Calculated properties

r2SCAN meta-GGA gives Sb≡Si3 in place of •C≡Si3 near the {0001} 4H-SiC–SiO$_{2}$ interface (in the 4H-SiC, 1.0 Å away from interface 2 with SiO$_{2}$, C face (000$\bar{1}$)) (remark: one site in one model; its depth differs with its charge; not checked against measurements) a passivation reaction energy (negative if exothermic) exchanging atoms with rhombohedral Sb and graphite (Fermi level at mid-gap of 4H-SiC) of 1.87 eV.